## MnPd5Cd4 in P2/m, (20-1) surface
r²SCAN results
r²SCAN adsorption energy E_ads of molecularly adsorbed H₂S: -0.42 eV

## Hf7Pd35Te12 in I4/mmm, (001) surface
r²SCAN results
r²SCAN adsorption energy E_ads of molecularly adsorbed H₂S: -0.10 eV

## Ag₃Pt in Pm3̄m, No. 221, (111) face
r²SCAN results
r²SCAN adsorption energy E_ads of molecularly adsorbed H₂S: -0.71 eV

## CuMn₃PbPd₅ in Pmm2, No. 25, (001) face
r²SCAN results
r²SCAN adsorption energy E_ads of molecularly adsorbed H₂S: -0.19 eV

## Mn₃PbPd₆ in C2/m, No. 12, (001) face
r²SCAN results
r²SCAN adsorption energy E_ads of molecularly adsorbed H₂S: -0.28 eV

## GeNi₂ in P6₃/mmc, No. 194, (112̄0) face
r²SCAN results
r²SCAN adsorption energy E_ads of molecularly adsorbed H₂S: -0.61 eV

## Pd₃SiTe₅ in P31m, No. 157, (0001) face
r²SCAN results
r²SCAN adsorption energy E_ads of molecularly adsorbed H₂S: -0.42 eV

## Co₂NiSn₃ in P6/mmm, No. 191, (0001) face
r²SCAN results
r²SCAN adsorption energy E_ads of molecularly adsorbed H₂S: -0.20 eV